Simulation summary

Al(CH3CH(CH2)CH3)3 adsorbed on Al/Ni-terminated NiAl(110) precovered with 6.1 Cl per nm² (1.64 nm² cell) was studied in rev-vdW-DF2 (remark: the layer rearranges into a higher form than its reference, and a lower one may exist; an adsorbed state may be short-lived; it may split as it lands; the search may have missed a lower arrangement of the layer), where its max. Al-C bond length (adsorbate) equals 2.02 Å and its d_max(C-C) within the adsorbate equals 1.54 Å.